First-principles data

Mo(110)/monoclinic HfO2(010)/Mo(110) with an excess of 5.6 O atoms nm⁻², Mo atom (bonded to 2 O at 2.06 to 2.09 Å and 9 Mo at 2.64 to 3.48 Å; bonded to the added O; in the electrode's outer plane) at interstitial O (1.5 Å outside the electrode's outer plane) in a stack
functional: PBEsol ΔSCF on r²SCAN geometries
remark: atoms' shifts narrowly missed their lab check; one small model of the interface
core-level Mo 3d5/2 binding energy (from the Fermi level, calibrated to one measured line): 228.32 eV
core-level Mo 3d binding-energy shift (relative to the mean line inside the electrode without the defect): 0.14 eV
initial-state part of the Mo 3d shift (relative to the mean line inside the electrode without the defect): 0.30 eV
final-state (screening) part of the Mo 3d shift (relative to the mean line inside the electrode without the defect): -0.16 eV